Calculated properties

Calculations on Cl$_{3}$Hf (C2/m) with LDA (remark: doubtful: it includes the strain energy of another functional's geometry) yield an energy relative to the P$\bar{3}$1m phase of -3.60 meV per atom.